First-principles data

According to r2SCAN and r2SCAN+rVV10, NbV3O10 (space group P-4m2) has a maximum electronic contribution to the Pockels coefficient of 0.08 pm/V. According to r²SCAN, CsMgPO4·6H2O (space group F-43m) has a maximum electronic contribution to the Pockels coefficient of 0.90 pm/V and a refractive index n of 1.50. According to r2SCAN and r2SCAN+rVV10, Bi4GeS7 (space group Cm) has a maximum electronic contribution to the Pockels coefficient of 2.16 pm/V. According to r²SCAN, Ba3Sr4(BO3)3F5 (space group P63mc) has a maximum electronic contribution to the Pockels coefficient of 0.16 pm/V. According to r²SCAN, TlCu2TaS4 (space group Ama2) has a maximum electronic contribution to the Pockels coefficient of 2.86 pm/V. According to r²SCAN, strontium chlorate (space group Fdd2) has a maximum electronic contribution to the Pockels coefficient of 0.36 pm/V. According to r²SCAN, Bi4Ti3O12 (space group Aea2) has a maximum electronic contribution to the Pockels coefficient of 1.77 pm/V. According to r2SCAN and r2SCAN+rVV10, NH4AgMoS4 (space group I-4) has a maximum electronic contribution to the Pockels coefficient of 5.26 pm/V. According to r²SCAN, CaTi2F10 (space group C2) has a maximum electronic contribution to the Pockels coefficient of 0.17 pm/V. At the r²SCAN level, Bi12RuO20 (space group I23) shows a maximum electronic contribution to the Pockels coefficient of 2.38 pm/V and a refractive index n of 2.538. At the r²SCAN level, SrLaMgNbO6 (space group I-4) shows a maximum electronic contribution to the Pockels coefficient of 0.78 pm/V. According to r²SCAN, Bi4O4Se3 (space group Amm2) has a maximum electronic contribution to the Pockels coefficient of 1.81 pm/V. According to r²SCAN, Ba3Nb6Si4O26 (space group P-62m) has a maximum electronic contribution to the Pockels coefficient of 0.37 pm/V. At the r²SCAN level, PbTiO4 (space group I41md) shows a maximum electronic contribution to the Pockels coefficient of 0.30 pm/V. At the r²SCAN level, BaSrHfSnO6 (space group F-43m) shows a maximum electronic contribution to the Pockels coefficient of 0.01 pm/V and a refractive index n of 2.012. According to r²SCAN, cadmium borohydride (space group P42nm) has a maximum electronic contribution to the Pockels coefficient of 1.10 pm/V.